PBE run on monoclinic InSc4YN6 [C2/m, monoclinic] finished: hole effective mass (harmonic mean over directions) = 0.460 m₀
r²SCAN run on trigonal silicon carbide [P3m1, trigonal] finished: hole effective mass (harmonic mean over directions) = 0.539 m₀; vs expt.: SiC (4H, P63mc): hole mass 1 m_e (300 K)
PBE run on trigonal ordered Ge0.125Si0.875C [P3m1, trigonal] finished: hole effective mass (harmonic mean over directions) = 0.624 m₀
PBE run on monoclinic ordered InGa0.5Al0.5O3 [Cm, monoclinic], (001) in-plane biaxial strain of +1% (remark: doubtful) finished: hole effective mass (harmonic mean over directions) = 5.234 m₀
SCAN run on trigonal hafnium germanate [P321, trigonal], 0.5 GPa (remark: doubtful) finished: hole effective mass (harmonic mean over directions) = 3.664 m₀
GLLB-SC run on Ba2CaWO6 [I4/m], +1.2% biaxial strain in the (110) plane (remark: doubtful) finished: hole effective mass (harmonic mean over directions) = 8.279 m₀
PBE run on clinopyroxene magnesium metagermanate, 6 GPa finished: hole effective mass (harmonic mean over directions) = 2.004 m₀
PBE run on monoclinic ordered Sn0.25Ge0.25Si0.5O2 [C2, monoclinic] finished: hole effective mass (harmonic mean over directions) = 3.402 m₀
LDA run on alpha-Bi2SeO5, (100) in-plane biaxial strain of -3% finished: hole effective mass (harmonic mean over directions) = 1.804 m₀
PBEsol run on trigonal CuLi2I3 [P-3m1, trigonal] finished: hole effective mass (harmonic mean over directions) = 0.886 m₀, Hill-averaged shear modulus GH = 13.97 GPa, polycrystalline Young's modulus (Hill) = 36.35 GPa, C11 = 50.02 GPa, C12 = 25.06 GPa
PBEsol run on spinel magnesium chromite, -1.6% uniaxial deformation along [111] (remark: not the ground state) finished: hole effective mass (harmonic mean over directions) = 3.146 m₀, maximum atom-resolved spin moment = 2.835 μB, E_strain = 2.153 meV/atom, applied uniaxial stress (σ > 0 for tension) = -3.935 GPa; vs expt.: unstrained MgCr2O4 (Fd-3m): ordered moment 2.63 μB (for Cr, 4.2 K)
r²SCAN run on tetragonal tungstic oxide [P4/nmm, tetragonal], (001) in-plane biaxial strain of -1% (remark: doubtful) finished: hole effective mass (harmonic mean over directions) = 1.583 m₀
WC run on monoclinic AgLaSeTe [P2_1/c, monoclinic] finished: hole effective mass (harmonic mean over directions) = 0.263 m₀
LDA run on trigonal AlGaIn4N6 [P3m1, trigonal] finished: hole effective mass (harmonic mean over directions) = 0.183 m₀
PBE run on stannous oxide, freestanding sheet, uniaxial strain of +1.2% parallel to the shortest primitive vector (remark: doubtful) finished: hole effective mass (harmonic mean over directions) = 4.693 m₀
PBE run on tetragonal MgCaNCl [I-4m2, tetragonal] (remark: doubtful) finished: hole effective mass (harmonic mean over directions) = 3.727 m₀